Computed values

- reduced-density amorphous InGaZnO4 (ρ = 5.24 g cm⁻³), In atom (bonded to 5 O; 3.94 Å from the defect) at interstitial H (charge -1; as H on metal; nearest metals In at 1.8 Å, In at 2.8 Å, Ga at 3.0 Å, Zn at 3.2 Å and In at 3.3 Å): DFT-r2SCAN (remark: not checked against measurements; a learned potential made the glass; usually not the lowest form at this charge; includes a lasting rearrangement of the glass; without the cell's charged background, about 0.2 eV higher per unit of positive charge; with the core hole its sign may differ) initial-state indium 1s core-electron binding energy minus its mean value in the film without defects -0.46 eV, initial-state indium 1s core-electron binding energy minus that of the same atom without the defect -0.04 eV
- glassy In2O3, In atom (bonded to 6 O; 3.93 Å from the defect) at interstitial H (charge +1; as a hydroxyl; nearest metals In at 2.5 Å, In at 2.5 Å, In at 2.6 Å, In at 2.7 Å and In at 2.8 Å): DFT-r2SCAN (remark: not checked against measurements; a learned potential made the glass; without the cell's charged background, about 0.2 eV higher per unit of positive charge; with the core hole its sign may differ) initial-state indium 1s core-electron binding energy minus its mean value in the film without defects 0.10 eV, initial-state indium 1s core-electron binding energy minus that of the same atom without the defect 0.04 eV
- amorphous In-Ga-Zn-O (In:Ga:Zn = 4:2:3), In atom (bonded to 5 O; 2.46 Å from the defect) at interstitial H (charge -1; as H on metal; nearest metals In at 1.8 Å, In at 2.2 Å, Zn at 2.4 Å, In at 2.5 Å and In at 3.1 Å): DFT-r2SCAN (remark: not checked against measurements; a learned potential made the glass; usually not the lowest form at this charge; without the cell's charged background, about 0.2 eV higher per unit of positive charge; with the core hole its sign may differ) initial-state indium 1s core-electron binding energy minus its mean value in the film without defects -0.09 eV, initial-state indium 1s core-electron binding energy minus that of the same atom without the defect 0.01 eV
- amorphous In-Ga-Zn-O (In:Ga:Zn = 10:1:1), In atom (with a share of the trapped electrons; neighbours O at 2.13, 2.14 and 2.19 Å; nearest metal In at 3.00 Å; 2.39 Å from the defect) at interstitial H (charge -1; as a hydroxyl; nearest metals In at 2.4 Å, In at 2.5 Å, In at 2.6 Å, In at 2.7 Å and In at 2.9 Å): DFT-r2SCAN (remark: not checked against measurements; a learned potential made the glass; the structure isn't a minimum in HSE06; it may ionize in a larger cell; metals trap two of the electrons, and in HSE06 such forms are almost never as stable as charge +1; includes a lasting rearrangement of the glass; without the cell's charged background, about 0.2 eV higher per unit of positive charge; with the core hole its sign may differ) initial-state indium 1s core-electron binding energy minus its mean value in the film without defects 0.42 eV, initial-state indium 1s core-electron binding energy minus that of the same atom without the defect 0.25 eV
- amorphous In-Ga-Zn-O (In:Ga:Zn = 5:1:6), In atom (bonded to 5 O; 3.46 Å from the defect) at interstitial H (charge -1; as H on metal; nearest metals In at 1.8 Å, Zn at 2.2 Å, Zn at 2.5 Å, Zn at 3.2 Å and In at 3.3 Å): DFT-r2SCAN (remark: not checked against measurements; a learned potential made the glass; usually not the lowest form at this charge; without the cell's charged background, about 0.2 eV higher per unit of positive charge; with the core hole its sign may differ) initial-state indium 1s core-electron binding energy minus its mean value in the film without defects -0.29 eV, initial-state indium 1s core-electron binding energy minus that of the same atom without the defect -0.11 eV
- amorphous In-Ga-Zn oxide (In:Ga:Zn = 3:1:1), In atom (neighbours O at 2.07, 2.10, 2.11, 2.11 and 2.22 Å; nearest metal Ga at 3.18 Å), defect-free, quenched sample 2: DFT-r2SCAN (remark: not checked against measurements; a learned potential made the glass) initial-state indium 1s core-electron binding energy minus its mean value in the film without defects -0.03 eV
- amorphous ternary oxide containing indium and gallium in a mole ratio of 3 to 1, In atom (bonded to 5 O; to 6 O without the defect; 3.69 Å from the defect) at an O vacancy (charge 0; the missing O was bonded to 2 In and 1 Ga; nearest metals Ga at 1.6 Å, In at 2.2 Å, In at 2.6 Å, Ga at 3.0 Å and In at 3.6 Å): DFT-r2SCAN (remark: not checked against measurements; a learned potential made the glass; with the core hole its sign may differ) initial-state indium 1s core-electron binding energy minus its mean value in the film without defects 0.10 eV, initial-state indium 1s core-electron binding energy minus that of the same atom without the defect -0.10 eV
- amorphous In-Ga oxide (In:Ga = 2:1), In atom (bonded to 6 O; 3.86 Å from the defect) at an O vacancy holding one H (charge +1; as H on metal; the missing O was bonded to 2 In and 1 Ga; nearest metals In at 1.9 Å, In at 2.1 Å, Ga at 2.6 Å, Ga at 3.1 Å and Ga at 3.3 Å): DFT-r2SCAN (remark: not checked against measurements; a learned potential made the glass; without the cell's charged background, about 0.2 eV higher per unit of positive charge; with the core hole its sign may differ) initial-state indium 1s core-electron binding energy minus its mean value in the film without defects -0.38 eV, initial-state indium 1s core-electron binding energy minus that of the same atom without the defect -0.01 eV
- amorphous In-Ga-Zn-O (In:Ga:Zn = 3:1:2), In atom (bonded to 6 O; 3.87 Å from the defect) at an O vacancy (charge 0; the missing O was bonded to 3 In; nearest metals In at 1.8 Å, In at 1.8 Å, In at 2.1 Å, Ga at 3.6 Å and Zn at 3.7 Å): DFT-r2SCAN (remark: not checked against measurements; a learned potential made the glass; with the core hole its sign may differ) initial-state indium 1s core-electron binding energy minus its mean value in the film without defects 0.05 eV, initial-state indium 1s core-electron binding energy minus that of the same atom without the defect 0.02 eV
- amorphous In-Ga-Zn-O (In:Ga:Zn = 4:1:1), In atom (bonded to 6 O; 3.61 Å from the defect) at an O vacancy holding two H (charge +2; as one H on metal and a hydroxyl; the missing O was bonded to 4 In; nearest metals In at 2.1 Å, In at 2.2 Å, In at 2.3 Å, In at 2.7 Å and In at 3.6 Å): DFT-r2SCAN (remark: not checked against measurements; a learned potential made the glass; includes a lasting rearrangement of the glass; without the cell's charged background, about 0.2 eV higher per unit of positive charge; with the core hole its sign may differ) initial-state indium 1s core-electron binding energy minus its mean value in the film without defects -0.04 eV, initial-state indium 1s core-electron binding energy minus that of the same atom without the defect 0.10 eV
- amorphous In-Ga-Zn oxide (In:Ga:Zn = 2:1:1), In atom (bonded to 5 O; 2.89 Å from the defect) at interstitial H (charge +1; as a hydroxyl; nearest metals In at 2.6 Å, In at 2.8 Å, Ga at 2.8 Å, In at 2.9 Å and Ga at 3.1 Å): DFT-r2SCAN (remark: not checked against measurements; a learned potential made the glass; without the cell's charged background, about 0.2 eV higher per unit of positive charge; with the core hole its sign may differ) initial-state indium 1s core-electron binding energy minus its mean value in the film without defects 0.39 eV, initial-state indium 1s core-electron binding energy minus that of the same atom without the defect 0.14 eV